Computed values

We ran r2SCAN on Pd$_2$Se$_3$ (space group No. 167) and found that its imaginary part of the interband dielectric function at 3 eV is 9.1 and its imaginary part of the interband dielectric function at 5 eV is 2.8.